When the reaction HfCp2Me2 → C12H15Hf* + H* (by C-H scission; HfCp2Me2 = bis(cyclopentadienyl)dimethylhafnium) at a full inhibitor layer of (dimethylamino)trimethylsilane (bound by SiMe3(NMe2) → SiC5H14N* + ½ H2; 1.9 per nm²), less one molecule per cell, on pristine Ru(0001) (1.57 nm² cell, gas at 10 Pa) is calculated with transition-state theory on rev-vdW-DF2//r2SCAN+rVV10 (remark: not checked against measurements; an unconfirmed saddle; the inhibitors move aside, over an unknown barrier; with estimated vibrations), the Arrhenius activation energy of the reaction from the adsorbed state (250 °C) is 0.18 eV, the log10 of the rate constant of the reaction from the adsorbed state in s⁻¹ (250 °C) is 11.4 and the log10 of the reaction probability per collision (250 °C) is 0.0.